crystal & symmetry & functional & lowest zone-centre optic mode frequency (negative when imaginary) [cm⁻¹] \\
\hline
wurtzite InN & P63mc & WC & 83.74 \\
Cd$_{2}$ZnO$_{2}$Cl$_{2}$ & C2/m & SevenNet-l3i5 (machine-learned potential) & 29.74 \\